Simulation summary

- VSn2 (P6222): SevenNet-l3i5 (machine-learned potential) ΔE relative to P6422 -1.33 meV per atom
- monoclinic AlPO4 (P21, No. 4): r2SCAN meta-GGA ΔE relative to P6422 -2.54 meV per atom